Ba2Si3 (Cmcm); PET-OMat-S (machine-learned potential); volume: 27.8 Å³/atom
CaSb(11-20) surface (P63/mmc), thickness t = 14.2 Å; hybrid DFT (HSE06) (remark: doubtful); surface energy: 0.68 J/m2
MgGa2Se3Te (C2); TASK; hole mass (harmonic mean over directions): 0.504 m_e
ZnInNO(100) surface (Pca21), thickness t = 8.8 Å; HISS; electron affinity: 4.22 eV
YbAuSb(10-10) surface (P63mc), thickness t = 16.1 Å; DFT (PBEsol) (remark: doubtful: the average over energy may be far from the value at the Fermi level itself, and can even change the other way); density of states within about 0.2 eV of the Fermi level: 2.565 states/eV per atom
gillardite (H6Cu3NiO6Cl2), neutral H self-interstitial, 36 atoms per supercell, pure elements as reference; DFT (PBEsol) (remark: doubtful: the cells may be in different spin or electronic states, so their differences needn't come from the stated change); defect formation energy: -0.06 eV
ZrPtNi4 (F-43m); DFT (r2SCAN); lattice constant a: 6.725 Å
Zn5CdB2P2O14 (P1); DFT (r2SCAN); energy of formation: -2.13 eV/atom
V14PdIr (Pm-3m); mBEEF; energy of formation: -0.21 eV/atom
D0c Pt3Al, Au replacing Al, 1 in every 8 substituted; DFT (r2SCAN); density of states within about 0.4 eV of the Fermi level: 0.648 states/eV per atom
CsSnSbBr6 (P312), (11-20) surface, 11.2 Å film; N12-SX; electron affinity: 3.58 eV
MnCo3Fe6Ni6 (I4mm); hybrid DFT (HSE06); density of states within about 0.4 eV of the Fermi level: 0.330 states/eV per atom; spin polarisation near the Fermi level: -35.22 %; largest spin moment on one atom: 3.831 μB